unsupported (111) nanosheet comprising 8 cationic layers of orthorhombic Pca21-Hf₀.₅Zr₀.₅O₂, c as the polar axis, Hf and Zr alternating plane by plane, 4 O removed from each face of the 45 Å² slab cell with 2 F added for each one by PBEsol on r2SCAN+rVV10 geometries (remark: not checked against measurements; includes the effect of the field from its faces' net charge) -> slab excess energy over the bulk crystal and isolated HF and H₂O at 0 K, divided by the combined area of both faces -0.662 J/m^2, energy measured from bulk monoclinic (P21/c) and reservoirs of free HF and H₂O at 0 K -61.9 meV per cation, substitution energy per O replaced with 2 F, relative to the clean slab, with HF as reactant and H₂O as by-product (negative if exothermic) -1.488 eV
unsupported (101) nanosheet comprising 8 cationic layers of orthorhombic Pca21-ZrO₂, [001] polar axis, added O coverage of 3 per 37 Å² on each face, bound as peroxide by r2SCAN on r2SCAN+rVV10 geometries (remark: not checked against measurements; includes the effect of the field from its faces' net charge) -> surface excess energy per unit area relative to the parent crystal and gaseous O₂ at 0 K, averaged over both sides 2.229 J/m^2, energy with respect to the bulk monoclinic (P21/c) phase and isolated O₂ at 0 K 694.9 meV per cation, E_ads per O bound as peroxide (vs. bare film + O₂, negative if favorable) 0.253 eV
unsupported (001) nanosheet comprising 6 cationic layers of orthorhombic Pca21-HfO₂, polar axis: c, substitution: O → 2 F, substitutions per face per cell: 2, cell area: 26 Å², face labels: by as-cut polarization by HSE06 on r2SCAN+rVV10 geometries (remark: not checked against measurements; the film left that phase as it relaxed, and what it became depends on the search) -> slab excess energy over the bulk crystal and isolated HF and H₂O at 0 K, divided by the combined area of both faces -1.538 J/m^2, energy measured from bulk monoclinic (P21/c) and reservoirs of free HF and H₂O at 0 K -346.9 meV per cation, vacuum level (VL) offset of the +P face with respect to the −P face 0.00 eV